migration of Ti along a Σ3 [1-10](112) symmetric tilt grain boundary in fcc-Rh | r²SCAN (remark: this method missed its lab check) | segregation energy from the Rh lattice interior, most stable bulk site as reference (negative = stable segregation) -0.09 eV